Simulation summary

monoclinic HfO2 (P21/c), interstitial Ni, charge -1, spin 1/2, about C1 symmetry, nucleus: Ni with 3 O at 1.94 to 2.14 Å and 5 Hf at 2.56 to 2.71 Å, part of the defect and with the most spin by r2SCAN on HSE06 geometries (remark: transition-metal guests' couplings missed their lab check; this charge is never the stable one; much of the isotropic part may be the PAW potential's error; the orbital term is left out, and may be large) -> isotropic ⁶¹Ni hyperfine coupling a -194 MHz